Computed values

compound  space group  functional  remark  result
KHgAs  P63/mmc  r²SCAN with spin–orbit coupling  The undoped crystal's own electrons and holes change the coefficient by 10 μV/K or more up to 10²⁰ per cm³ at 300 K, up to 10²⁰ at 600 K and up to 10²⁰ at 900 K, and the second set's often at heavier doping and lower temperature too. Those values, of which some even have their sign reversed, hang on the gap, and on giving electrons and holes the same relaxation time. r2SCAN usually makes a gap too narrow. HSE06 gives these bands a gap of 0.18 eV  undoped Seebeck coefficient at 300 K in the density-of-states scattering model -122 uV/K; undoped Seebeck coefficient at 600 K in the density-of-states scattering model -105 uV/K; undoped Seebeck coefficient at 900 K in the density-of-states scattering model -104 uV/K
triclinic ordered Ba<sub>0.25</sub>Sr<sub>0.75</sub>BiO<sub>3</sub>  P1, no. 1  HSE06 with spin–orbit coupling  -  undoped Seebeck coefficient at 600 K in the density-of-states scattering model -786 uV/K; undoped Seebeck coefficient at 900 K in the density-of-states scattering model -520 uV/K
HfZr2Pt4Sb4  I-42m  r²SCAN with spin–orbit coupling  The undoped crystal's own electrons and holes change the coefficient by 10 μV/K or more up to 10¹⁸ per cm³ at 900 K, and the second set's often at heavier doping and lower temperature too. Those values hang on the gap, and on giving electrons and holes the same relaxation time. HSE06 gives these bands a gap of 1.15 eV  undoped Seebeck coefficient at 600 K in the density-of-states scattering model -662 uV/K; undoped Seebeck coefficient at 900 K in the density-of-states scattering model -430 uV/K
monoclinic AgInF<sub>4</sub> (silver indium fluoride)  P2<sub>1</sub>/c, no. 14  r²SCAN with spin–orbit coupling  The undoped crystal's own electrons and holes change the coefficient by 10 μV/K or more up to 10¹⁸ per cm³ at 900 K, and the second set's often at heavier doping and lower temperature too. Those values hang on the gap, and on giving electrons and holes the same relaxation time. r2SCAN usually makes a gap too narrow. HSE06 gives these bands a gap of 2.61 eV; The holes are so heavy that they may hop rather than move in bands, which the calculation assumes  undoped Seebeck coefficient at 900 K in the density-of-states scattering model -644 uV/K